Simulation summary

Task: estimate the GGA-PBE result for TiGeSi in #15 (+0.8% biaxial strain in the (001) plane).
Answer: density of states within about 0.2 eV of the Fermi level 0.358 states/eV per atom

Task: estimate the r²SCAN result for Ba2ZrPbO6 in P4/mmm (+2% uniaxial strain along [001]).
Answer: mean electron effective mass 0.21 electron masses

Q: What does PET-OMat-S (machine-learned potential) give for In<sub>2</sub>SbAs in #115?
A: The volume is 33.0 Å³ per atom.

Q: What does GGA-PBEsol give for Hf<sub>3</sub>Sr<sub>2</sub>BaO<sub>9</sub> in #164 (on the lattice of BaSr2Ti3O9)?
A: The hole mass (harmonic mean over directions) is 0.548 m_e.

Q: What does rVV10 give for Sn3Si4C3Ge4 in R3m (at 4 GPa)?
A: The theoretical band gap is 0.00 eV.

Task: estimate the HSE06@PBE result for olivine CdLiPO<sub>4</sub>.
Answer: theoretical band gap 5.13 eV

Q: What does GGA-PBE give for MgZnSe2 in P-4m2 (-0.5% biaxial strain in the (100) plane) (remark: without LO-TO splitting)?
A: The highest zone-center phonon frequency is 295 cm⁻¹.

Task: estimate the GGA-PBEsol result for SnAgNaBaSe<sub>4</sub> in #5 (at 1 GPa).
Answer: theoretical band gap 0.60 eV